First-principles data

Compound & Symmetry & Functional & Remark & Highest phonon wavenumber at q = 0 (without LO–TO splitting) [1/cm] \\
\hline
tetragonal MnSc$_2$Ge$_2$ & No. 127 & PET-OMat-S (machine-learned potential) & not the ground state; without LO-TO splitting & 288 \\